Calculated properties

Task: estimate the r²SCAN result for HfGe4SiN8 [R3m].
Answer: volume per atom 10.3 Å³ per atom

Task: estimate the optB88-vdW result for MgYSn2 [P4/mmm].
Answer: enthalpy of formation -0.42 eV per atom

Task: estimate the DD-r2SCANH result for α-SnSe [Pnma].
Answer: computed band gap 1.16 eV
In the lab, it shows a band gap of 0.9 eV (approximate).

Task: estimate the MS-PBEl result for SrMgCdSn2 [F222].
Answer: volume per atom 28.4 Å³ per atom

Task: estimate the GGA-PBEsol result for TiSi [P4/mmm] (keeping the TiAl lattice) (remark: doubtful).
Answer: Fermi-surface average of v_F 4.378 10⁵ m/s

Q: What does GGA-PBEsol give for TiCu3Al2 [P4/mmm]?
A: The volume per atom is 13.2 Å³ per atom.

Task: estimate the mBEEF result for W5Mo3 [P-4m2] (remark: doubtful).
Answer: density of states within about 0.2 eV of the Fermi energy 0.414 states/eV per atom

Q: What does DFT-LDA give for B19 MoRh?
A: The volume per atom is 14.1 Å³ per atom.

Q: What does r2SCAN+SOC give for Na3BiS4 [I-42m] (remark: doubtful)?
A: The hole effective mass (harmonic mean over directions) is 2.103 m₀.

Task: estimate the GGA-PBEsol result for ZrCuIn [F-43m].
Answer: density of states within about 0.2 eV of the Fermi energy 0.156 states/eV per atom, Fermi-surface average of v_F 2.777 10⁵ m/s, G_H 60.02 GPa, Young's modulus (Voigt–Reuss–Hill average) 152.7 GPa, C11 203.8 GPa and C12 65.27 GPa

Q: What does MS-PBEl give for ScRh3B2 [P6/mmm]?
A: The density of states within about 0.2 eV of the Fermi energy is 0.405 states/eV per atom.

Task: estimate the r²SCAN result for CdPdNiIn [F-43m].
Answer: ρ 10.11 g/cm3, avg. NN distance r_NN 2.756 Å, a-axis lattice constant 6.365 Å and average Cd-site bond length (8 nearest neighbors) 2.756 Å

Task: estimate the r²SCAN result for TiRh2Li [P4/mmm] (keeping the TiRh2Zn lattice).
Answer: density of states within about 0.2 eV of the Fermi energy 0.423 states/eV per atom, Fermi-surface average of v_F 5.690 10⁵ m/s, directionally averaged bare plasma frequency 5.479 eV, basal-plane Drude plasma energy ħω_p 5.434 eV, free-carrier plasma energy in the c direction 5.566 eV and ρ × λ (directional average) 10.73 10⁻¹⁶ Ω m²

Task: estimate the HISS result for Sc2SnSb [R-3m].
Answer: density of states within about 0.2 eV of the Fermi energy 0.341 states/eV per atom, Fermi-surface average of v_F 6.701 10⁵ m/s, G_H 23.16 GPa, Young's modulus (Voigt–Reuss–Hill average) 62.44 GPa, C11 91.68 GPa and C12 49.59 GPa

Task: estimate the r²SCAN result for RbIn2TlSe4 [P-6m2] (-2% biaxial strain in the (10-10) plane).
Answer: unit cell dimension c 15.32 Å, ρ 6.334 g/cm3, avg. NN distance r_NN 2.897 Å, d_min(Se–first shell) 2.758 Å, longest Se–neighbour distance in the first coordination sphere 2.830 Å and strain along the (10-10) plane normal 1.777 %

Task: estimate the DD-RSH-CAM result for chalcopyrite ZnGeP2 (under biaxial strain of -1% in the (001) plane).
Answer: computed E_g^dir 2.098 eV
When unstrained ZnGeP2 (chalcopyrite, I-42d) is measured, the smallest direct gap is 2.37 eV (300 K, A transition, pseudodirect material).

Task: estimate the WC result for GaAlP2 [R3m].
Answer: volume per atom 20.6 Å³ per atom

Task: estimate the PET-OMat-S (machine-learned potential) result for BaCN2 [R-3m] (under biaxial strain of -1% in the (0001) plane).
Answer: volume per atom 20.8 Å³ per atom

Q: What does r2SCAN+D3(BJ) give for Hf2PtS6 [P-3m1] (+2% uniaxial strain along [11-20])?
A: The volume per atom is 21.3 Å³ per atom.

Task: estimate the r²SCAN result for BaSrMgB2S6 [Cm] (-1% biaxial strain in the (100) plane).
Answer: a-axis lattice constant 11.31 Å, length of lattice vector b 6.340 Å, unit cell dimension c 7.502 Å, ρ 3.231 g/cm3, avg. NN distance r_NN 2.114 Å and d_min(B–first shell) 1.799 Å

Task: estimate the GGA-PBEsol result for Rb4SeS5 [Cm].
Answer: volume per atom 29.4 Å³ per atom

Q: What does r²SCAN give for δ-TaNO (remark: doubtful: two programs disagree under PBEsol)?
A: The birefringence Δn (n_e − n_o) is -0.058.

Q: What does r2SCAN+D3(BJ) give for BaB2GeO6 [R-3] (uniaxially strained by -1.5% along [0001])?
A: The strain-induced change in total energy is 0.554 meV per atom and the σ (uniaxial, tension positive) is -1.026 GPa.

Task: estimate the r²SCAN result for Pt2CuAl2 [P3m1].
Answer: 300 K lattice-scattering resistivity in the basal plane 11.59 μΩ-cm, c-axis electron-phonon resistivity at 300 K 30.04 μΩ-cm, electron-phonon interaction constant lambda 0.540 and electronic MFP λ_e (T = 300 K) 7.412 nm